Simulation summary

tetragonal CeY2Si2 [P4/mbm] by DFT-PBE => maximum local magnetic moment 0.58 μB, spontaneous magnetization 0.11 T, magnitude of the spin polarisation of the Fermi-level density of states 27 %, energetic preference for ferromagnetism over the lowest-lying alternative ordering 5 meV per magnetic atom
ZnGa4TcTe8 [P-4] by r2SCAN+rVV10 => maximum local magnetic moment 3.17 μB, spontaneous magnetization 0.00 T, energetic preference for ferromagnetism over the lowest-lying alternative ordering -75 meV per magnetic atom
tetragonal Th4UC5 [I4/m] by DFT (r2SCAN) => maximum local magnetic moment 0.85 μB, spontaneous magnetization 0.05 T, magnitude of the spin polarisation of the Fermi-level density of states 6 %, energetic preference for ferromagnetism over the lowest-lying alternative ordering 6 meV per magnetic atom
tetragonal Sr2MnO4 [I4/mmm] by r2SCAN+U => maximum local magnetic moment 2.55 μB, spontaneous magnetization 0.00 T, energetic preference for ferromagnetism over the lowest-lying alternative ordering -56 meV per magnetic atom; vs measured: ordered moment 2.42 μB (K2NiF4 type, for Mn, along c, neutron diffraction)